Formula  Symmetry  Case  Theory  Result
GdYAs2  R-3m, rhombohedral  -  DFT (PBE)  near-Fermi-level density of states (DOS, window half-width ≈ 0.2 eV) 0.105 states/eV per atom; spin polarization near the Fermi level 22.55 %; maximum local spin moment 6.784 μB
SnPbGe2  Pmm2, orthorhombic  biaxial ε_∥ = -2.4%, (100) plane  r2SCAN meta-GGA  near-Fermi-level density of states (DOS, window half-width ≈ 0.2 eV) 0.132 states/eV per atom; direction-averaged in-plane stress σ_ip (positive for tension) -2.136 GPa